According to r2SCAN+rVV10 with HSE06 band edges, Al(111)/RbLuS2(10-14) (remark: this method failed a lab check: a barrier's change between two metals on one substrate) has an electron barrier of 0.906 eV and a hole barrier of 2.33 eV.

At the PBEsol level, Sc2Hf4Al3 in P63/mcm shows an energy of formation of -0.25 eV per atom.

At the r2SCAN+rVV10 level, P-3m1 Ta2C(01-11) on I-42d MgGeAs2(100) shows a shortest distance across of 2.15 Å and an interface dipole of 0.310 eV.

According to r2SCAN+rVV10 with HSE06 band edges, Ba5Sb4(100) on a Rb2CaH4(001) substrate, fit 2 has a valence offset (film less substrate) of 1.91 eV and a conduction offset (film less substrate) of -1.80 eV.